DFT results

According to DFT-r2SCAN, AgZn2InS4 (I-42m) has a r2SCAN phonon thermal conductivity in the a direction at room temperature from Boltzmann transport theory of 3.96 W/(m K), a b-axis κ_l at room temperature obtained by solving the BTE with the r²SCAN functional of 3.96 W/(m K), a phonon thermal conductivity along the c axis at room temperature from r2SCAN Boltzmann transport calculations of 3.47 W/(m K), a thermal-conductivity-weighted median phonon mean free path at room temperature from r2SCAN BTE calculations of 60.5 nm, an average LTC at room temperature excluding isotope scattering, from r2SCAN Boltzmann transport calculations of 3.85 W/(m K) and a four-phonon scattering rate of heat-carrying phonons normalized to their total rate at room temperature (Boltzmann equation, r2SCAN functional) of 27.6 %.

According to DFT-r2SCAN, Cu₂CdSiSe₂S₂ (#5) has a r2SCAN phonon thermal conductivity in the a direction at room temperature from Boltzmann transport theory of 3.05 W/(m K), a b-axis κ_l at room temperature obtained by solving the BTE with the r²SCAN functional of 3.37 W/(m K), a phonon thermal conductivity along the c axis at room temperature from r2SCAN Boltzmann transport calculations of 3.53 W/(m K), a thermal-conductivity-weighted median phonon mean free path at room temperature from r2SCAN BTE calculations of 123.7 nm, an average LTC at room temperature excluding isotope scattering, from r2SCAN Boltzmann transport calculations of 3.31 W/(m K) and a four-phonon scattering rate of heat-carrying phonons normalized to their total rate at room temperature (Boltzmann equation, r2SCAN functional) of 15.1 %.

According to r2SCAN+rVV10, chalcopyrite MgGeAs₂ has a r2SCAN phonon thermal conductivity in the a direction at room temperature from Boltzmann transport theory of 14.24 W/(m K), a b-axis κ_l at room temperature obtained by solving the BTE with the r²SCAN functional of 14.24 W/(m K), a phonon thermal conductivity along the c axis at room temperature from r2SCAN Boltzmann transport calculations of 15.92 W/(m K), a thermal-conductivity-weighted median phonon mean free path at room temperature from r2SCAN BTE calculations of 168.5 nm, an average LTC at room temperature excluding isotope scattering, from r2SCAN Boltzmann transport calculations of 15.12 W/(m K) and a four-phonon scattering rate of heat-carrying phonons normalized to their total rate at room temperature (Boltzmann equation, r2SCAN functional) of 9.8 %.

According to DFT-r2SCAN, Li₂PbGeO₄ (#121) has a r2SCAN phonon thermal conductivity in the a direction at room temperature from Boltzmann transport theory of 2.71 W/(m K), a b-axis κ_l at room temperature obtained by solving the BTE with the r²SCAN functional of 2.71 W/(m K), a phonon thermal conductivity along the c axis at room temperature from r2SCAN Boltzmann transport calculations of 1.92 W/(m K), a thermal-conductivity-weighted median phonon mean free path at room temperature from r2SCAN BTE calculations of 4.3 nm, an average LTC at room temperature excluding isotope scattering, from r2SCAN Boltzmann transport calculations of 2.46 W/(m K) and a four-phonon scattering rate of heat-carrying phonons normalized to their total rate at room temperature (Boltzmann equation, r2SCAN functional) of 13.0 %.

At the DFT-r2SCAN level, normal spinel MgIn₂S₄ shows a r2SCAN phonon thermal conductivity in the a direction at room temperature from Boltzmann transport theory of 6.68 W/(m K), a b-axis κ_l at room temperature obtained by solving the BTE with the r²SCAN functional of 6.68 W/(m K), a phonon thermal conductivity along the c axis at room temperature from r2SCAN Boltzmann transport calculations of 6.68 W/(m K), a thermal-conductivity-weighted median phonon mean free path at room temperature from r2SCAN BTE calculations of 141.4 nm, an average LTC at room temperature excluding isotope scattering, from r2SCAN Boltzmann transport calculations of 6.70 W/(m K) and a four-phonon scattering rate of heat-carrying phonons normalized to their total rate at room temperature (Boltzmann equation, r2SCAN functional) of 8.0 %.

At the DFT-r2SCAN level, chalcopyrite CuAlS₂ shows a r2SCAN phonon thermal conductivity in the a direction at room temperature from Boltzmann transport theory of 7.10 W/(m K), a b-axis κ_l at room temperature obtained by solving the BTE with the r²SCAN functional of 7.10 W/(m K), a phonon thermal conductivity along the c axis at room temperature from r2SCAN Boltzmann transport calculations of 6.87 W/(m K), a thermal-conductivity-weighted median phonon mean free path at room temperature from r2SCAN BTE calculations of 310.7 nm, an average LTC at room temperature excluding isotope scattering, from r2SCAN Boltzmann transport calculations of 7.05 W/(m K) and a four-phonon scattering rate of heat-carrying phonons normalized to their total rate at room temperature (Boltzmann equation, r2SCAN functional) of 14.8 %.

According to DFT-r2SCAN, LuYO₂(O₂) (#8) has a r2SCAN phonon thermal conductivity in the a direction at room temperature from Boltzmann transport theory of 17.86 W/(m K), a b-axis κ_l at room temperature obtained by solving the BTE with the r²SCAN functional of 16.75 W/(m K), a phonon thermal conductivity along the c axis at room temperature from r2SCAN Boltzmann transport calculations of 12.53 W/(m K), a thermal-conductivity-weighted median phonon mean free path at room temperature from r2SCAN BTE calculations of 55.6 nm, an average LTC at room temperature excluding isotope scattering, from r2SCAN Boltzmann transport calculations of 15.72 W/(m K) and a four-phonon scattering rate of heat-carrying phonons normalized to their total rate at room temperature (Boltzmann equation, r2SCAN functional) of 2.8 %.

According to r2SCAN+rVV10, Ge₂SeS (#26) has a r2SCAN phonon thermal conductivity in the a direction at room temperature from Boltzmann transport theory of 9.52 W/(m K), a b-axis κ_l at room temperature obtained by solving the BTE with the r²SCAN functional of 3.39 W/(m K), a phonon thermal conductivity along the c axis at room temperature from r2SCAN Boltzmann transport calculations of 1.59 W/(m K), a thermal-conductivity-weighted median phonon mean free path at room temperature from r2SCAN BTE calculations of 28.0 nm, an average LTC at room temperature excluding isotope scattering, from r2SCAN Boltzmann transport calculations of 5.06 W/(m K) and a four-phonon scattering rate of heat-carrying phonons normalized to their total rate at room temperature (Boltzmann equation, r2SCAN functional) of 10.3 %.

At the DFT-r2SCAN level, LaSiH (#63) (remark: without scattering by electrons; metallic, and in good metals electrons carry most of the heat; the lattice part leaves out scattering by electrons, so may be too high) shows a r2SCAN phonon thermal conductivity in the a direction at room temperature from Boltzmann transport theory of 15.73 W/(m K), a b-axis κ_l at room temperature obtained by solving the BTE with the r²SCAN functional of 10.95 W/(m K), a phonon thermal conductivity along the c axis at room temperature from r2SCAN Boltzmann transport calculations of 20.33 W/(m K), an average LTC at room temperature excluding isotope scattering, from r2SCAN Boltzmann transport calculations of 15.78 W/(m K) and a maximum directional lattice thermal conductivity at room temperature from the Boltzmann transport equation with r2SCAN of 20.33 W/(m K).

According to r2SCAN+rVV10, Al₂SnTe (#122) has a r2SCAN phonon thermal conductivity in the a direction at room temperature from Boltzmann transport theory of 19.28 W/(m K), a b-axis κ_l at room temperature obtained by solving the BTE with the r²SCAN functional of 19.28 W/(m K), a phonon thermal conductivity along the c axis at room temperature from r2SCAN Boltzmann transport calculations of 16.67 W/(m K), a thermal-conductivity-weighted median phonon mean free path at room temperature from r2SCAN BTE calculations of 251.5 nm, an average LTC at room temperature excluding isotope scattering, from r2SCAN Boltzmann transport calculations of 19.54 W/(m K) and a four-phonon scattering rate of heat-carrying phonons normalized to their total rate at room temperature (Boltzmann equation, r2SCAN functional) of 14.4 %.

According to DFT-r2SCAN, Tb₂CTe (#194) (remark: without scattering by electrons; metallic, and in good metals electrons carry most of the heat; the lattice part leaves out scattering by electrons, so may be too high) has a r2SCAN phonon thermal conductivity in the a direction at room temperature from Boltzmann transport theory of 5.69 W/(m K), a b-axis κ_l at room temperature obtained by solving the BTE with the r²SCAN functional of 5.69 W/(m K), a phonon thermal conductivity along the c axis at room temperature from r2SCAN Boltzmann transport calculations of 5.42 W/(m K), an average LTC at room temperature excluding isotope scattering, from r2SCAN Boltzmann transport calculations of 5.73 W/(m K) and a maximum directional lattice thermal conductivity at room temperature from the Boltzmann transport equation with r2SCAN of 5.69 W/(m K).

According to r2SCAN+rVV10, ottemannite Sn₂S₃ has a r2SCAN phonon thermal conductivity in the a direction at room temperature from Boltzmann transport theory of 0.97 W/(m K), a b-axis κ_l at room temperature obtained by solving the BTE with the r²SCAN functional of 4.51 W/(m K), a phonon thermal conductivity along the c axis at room temperature from r2SCAN Boltzmann transport calculations of 0.77 W/(m K), a thermal-conductivity-weighted median phonon mean free path at room temperature from r2SCAN BTE calculations of 13.9 nm, an average LTC at room temperature excluding isotope scattering, from r2SCAN Boltzmann transport calculations of 2.13 W/(m K) and a four-phonon scattering rate of heat-carrying phonons normalized to their total rate at room temperature (Boltzmann equation, r2SCAN functional) of 11.7 %.

According to DFT-r2SCAN, β-GaO(OH) has a r2SCAN phonon thermal conductivity in the a direction at room temperature from Boltzmann transport theory of 17.11 W/(m K), a b-axis κ_l at room temperature obtained by solving the BTE with the r²SCAN functional of 9.86 W/(m K), a phonon thermal conductivity along the c axis at room temperature from r2SCAN Boltzmann transport calculations of 10.46 W/(m K), a thermal-conductivity-weighted median phonon mean free path at room temperature from r2SCAN BTE calculations of 32.6 nm, an average LTC at room temperature excluding isotope scattering, from r2SCAN Boltzmann transport calculations of 12.59 W/(m K) and a four-phonon scattering rate of heat-carrying phonons normalized to their total rate at room temperature (Boltzmann equation, r2SCAN functional) of 4.5 %.

According to DFT-r2SCAN, SrGeSe2 (Pmc21) has a r2SCAN phonon thermal conductivity in the a direction at room temperature from Boltzmann transport theory of 2.52 W/(m K), a b-axis κ_l at room temperature obtained by solving the BTE with the r²SCAN functional of 1.85 W/(m K), a phonon thermal conductivity along the c axis at room temperature from r2SCAN Boltzmann transport calculations of 1.27 W/(m K), a thermal-conductivity-weighted median phonon mean free path at room temperature from r2SCAN BTE calculations of 11.0 nm, an average LTC at room temperature excluding isotope scattering, from r2SCAN Boltzmann transport calculations of 1.91 W/(m K) and a four-phonon scattering rate of heat-carrying phonons normalized to their total rate at room temperature (Boltzmann equation, r2SCAN functional) of 7.6 %.

At the DFT-r2SCAN level, Hf₃SnO₈ (#3) shows a r2SCAN phonon thermal conductivity in the a direction at room temperature from Boltzmann transport theory of 13.00 W/(m K), a b-axis κ_l at room temperature obtained by solving the BTE with the r²SCAN functional of 8.49 W/(m K), a phonon thermal conductivity along the c axis at room temperature from r2SCAN Boltzmann transport calculations of 12.74 W/(m K), a thermal-conductivity-weighted median phonon mean free path at room temperature from r2SCAN BTE calculations of 58.7 nm, an average LTC at room temperature excluding isotope scattering, from r2SCAN Boltzmann transport calculations of 11.48 W/(m K) and a four-phonon scattering rate of heat-carrying phonons normalized to their total rate at room temperature (Boltzmann equation, r2SCAN functional) of 2.9 %.

At the DFT-r2SCAN level, Cs₃BAsP (#9) shows a r2SCAN phonon thermal conductivity in the a direction at room temperature from Boltzmann transport theory of 0.40 W/(m K), a b-axis κ_l at room temperature obtained by solving the BTE with the r²SCAN functional of 0.29 W/(m K), a phonon thermal conductivity along the c axis at room temperature from r2SCAN Boltzmann transport calculations of 0.38 W/(m K), a thermal-conductivity-weighted median phonon mean free path at room temperature from r2SCAN BTE calculations of 13.3 nm, an average LTC at room temperature excluding isotope scattering, from r2SCAN Boltzmann transport calculations of 0.35 W/(m K) and a four-phonon scattering rate of heat-carrying phonons normalized to their total rate at room temperature (Boltzmann equation, r2SCAN functional) of 18.1 %.

According to DFT-r2SCAN, Fe2TiSi (Fm-3m) has a r2SCAN phonon thermal conductivity in the a direction at room temperature from Boltzmann transport theory of 78.45 W/(m K), a b-axis κ_l at room temperature obtained by solving the BTE with the r²SCAN functional of 78.45 W/(m K), a phonon thermal conductivity along the c axis at room temperature from r2SCAN Boltzmann transport calculations of 78.45 W/(m K), a thermal-conductivity-weighted median phonon mean free path at room temperature from r2SCAN BTE calculations of 55.4 nm, an average LTC at room temperature excluding isotope scattering, from r2SCAN Boltzmann transport calculations of 99.00 W/(m K) and a four-phonon scattering rate of heat-carrying phonons normalized to their total rate at room temperature (Boltzmann equation, r2SCAN functional) of 7.0 %.

At the DFT-r2SCAN level, alpha-FeP₄ shows a r2SCAN phonon thermal conductivity in the a direction at room temperature from Boltzmann transport theory of 37.60 W/(m K), a b-axis κ_l at room temperature obtained by solving the BTE with the r²SCAN functional of 29.56 W/(m K), a phonon thermal conductivity along the c axis at room temperature from r2SCAN Boltzmann transport calculations of 35.80 W/(m K), a thermal-conductivity-weighted median phonon mean free path at room temperature from r2SCAN BTE calculations of 101.8 nm, an average LTC at room temperature excluding isotope scattering, from r2SCAN Boltzmann transport calculations of 34.63 W/(m K) and a four-phonon scattering rate of heat-carrying phonons normalized to their total rate at room temperature (Boltzmann equation, r2SCAN functional) of 2.7 %.

According to DFT-r2SCAN, Cs2CdTe2 (Ibam) has a r2SCAN phonon thermal conductivity in the a direction at room temperature from Boltzmann transport theory of 0.44 W/(m K), a b-axis κ_l at room temperature obtained by solving the BTE with the r²SCAN functional of 0.36 W/(m K), a phonon thermal conductivity along the c axis at room temperature from r2SCAN Boltzmann transport calculations of 0.80 W/(m K), a thermal-conductivity-weighted median phonon mean free path at room temperature from r2SCAN BTE calculations of 13.3 nm, an average LTC at room temperature excluding isotope scattering, from r2SCAN Boltzmann transport calculations of 0.54 W/(m K) and a four-phonon scattering rate of heat-carrying phonons normalized to their total rate at room temperature (Boltzmann equation, r2SCAN functional) of 13.1 %.

According to r2SCAN+rVV10, Ca2GeO4 (Pnma) has a r2SCAN phonon thermal conductivity in the a direction at room temperature from Boltzmann transport theory of 5.57 W/(m K), a b-axis κ_l at room temperature obtained by solving the BTE with the r²SCAN functional of 8.66 W/(m K), a phonon thermal conductivity along the c axis at room temperature from r2SCAN Boltzmann transport calculations of 8.76 W/(m K), a thermal-conductivity-weighted median phonon mean free path at room temperature from r2SCAN BTE calculations of 54.7 nm, an average LTC at room temperature excluding isotope scattering, from r2SCAN Boltzmann transport calculations of 7.82 W/(m K) and a four-phonon scattering rate of heat-carrying phonons normalized to their total rate at room temperature (Boltzmann equation, r2SCAN functional) of 3.3 %. Experimentally, Ca2GeO4 (cunyite, Pnma) has a thermal conductivity of 0.03 W/(cm K), or 3 W/(m K) (298 K, Cr4+-doped laser crystal).

At the r2SCAN+rVV10 level, BeGeAs2 (I-42d) shows a r2SCAN phonon thermal conductivity in the a direction at room temperature from Boltzmann transport theory of 47.66 W/(m K), a b-axis κ_l at room temperature obtained by solving the BTE with the r²SCAN functional of 47.66 W/(m K), a phonon thermal conductivity along the c axis at room temperature from r2SCAN Boltzmann transport calculations of 45.84 W/(m K), a thermal-conductivity-weighted median phonon mean free path at room temperature from r2SCAN BTE calculations of 382.8 nm, an average LTC at room temperature excluding isotope scattering, from r2SCAN Boltzmann transport calculations of 49.70 W/(m K) and a four-phonon scattering rate of heat-carrying phonons normalized to their total rate at room temperature (Boltzmann equation, r2SCAN functional) of 6.1 %.

At the r2SCAN+rVV10 level, Mg2PbSiAs4 (I-4) shows a r2SCAN phonon thermal conductivity in the a direction at room temperature from Boltzmann transport theory of 8.76 W/(m K), a b-axis κ_l at room temperature obtained by solving the BTE with the r²SCAN functional of 8.76 W/(m K), a phonon thermal conductivity along the c axis at room temperature from r2SCAN Boltzmann transport calculations of 7.48 W/(m K), a thermal-conductivity-weighted median phonon mean free path at room temperature from r2SCAN BTE calculations of 210.6 nm, an average LTC at room temperature excluding isotope scattering, from r2SCAN Boltzmann transport calculations of 8.39 W/(m K) and a four-phonon scattering rate of heat-carrying phonons normalized to their total rate at room temperature (Boltzmann equation, r2SCAN functional) of 9.4 %.

At the DFT-r2SCAN level, Cu₂HgSnSeS₃ (#8) (remark: without scattering by electrons) shows a r2SCAN phonon thermal conductivity in the a direction at room temperature from Boltzmann transport theory of 1.91 W/(m K), a b-axis κ_l at room temperature obtained by solving the BTE with the r²SCAN functional of 1.98 W/(m K), a phonon thermal conductivity along the c axis at room temperature from r2SCAN Boltzmann transport calculations of 1.56 W/(m K), an average LTC at room temperature excluding isotope scattering, from r2SCAN Boltzmann transport calculations of 1.78 W/(m K) and a maximum directional lattice thermal conductivity at room temperature from the Boltzmann transport equation with r2SCAN of 1.98 W/(m K).

According to r2SCAN+rVV10, GaAlP2 (P-4m2) has a r2SCAN phonon thermal conductivity in the a direction at room temperature from Boltzmann transport theory of 58.17 W/(m K), a b-axis κ_l at room temperature obtained by solving the BTE with the r²SCAN functional of 58.17 W/(m K), a phonon thermal conductivity along the c axis at room temperature from r2SCAN Boltzmann transport calculations of 44.71 W/(m K), a thermal-conductivity-weighted median phonon mean free path at room temperature from r2SCAN BTE calculations of 437.2 nm, an average LTC at room temperature excluding isotope scattering, from r2SCAN Boltzmann transport calculations of 55.18 W/(m K) and a four-phonon scattering rate of heat-carrying phonons normalized to their total rate at room temperature (Boltzmann equation, r2SCAN functional) of 6.0 %.